Simulation summary

a-InGaZnO4 model prepared by cooling at 3 K/ps, Zn atom (bonded to 5 O at 2.00 to 2.12 Å), defect-free, quenched sample 1; HSE06 on r2SCAN geometries (remark: such values missed their lab check; a learned potential made the glass; the sign means little, as η is near 1); ⁶⁷Zn quadrupolar coupling constant C_Q -14.2 MHz